Simulation summary

* K5ScO4 [Pmmn]: r2SCAN+rVV10 modulus of elasticity in shear 9 GPa, Young's modulus (Y) 25 GPa
* Zr₆CuBi₂ [#189]: r2SCAN modulus of elasticity in shear 60 GPa, Young's modulus (Y) 153 GPa
* ordered AlTe₀.₅S₂.₅ [#1]: r2SCAN+rVV10 modulus of elasticity in shear 10 GPa, Young's modulus (Y) 27 GPa
* RhCu2 [P-3m1]: r2SCAN modulus of elasticity in shear 81 GPa, Young's modulus (Y) 213 GPa